With GGA-PBEsol, we obtain for the intermetallic BaCaPb(100) surface (P4/nmm, #129) (10.5 Å thick film) an E_vac − E_VBM of 2.65 eV.